DFT results

BaLa2Ga6 in P6/mmm | r2SCAN | average Bader charge of Ba: 1.20 e | average Bader charge of La: 1.48 e | average Bader charge of Ga: -0.69 e
HfAgZn in P-6m2 | r2SCAN | average Bader volume of Hf: 15.8 Å3 | average Bader volume of Ag: 20.0 Å3 | average Bader volume of Zn: 16.4 Å3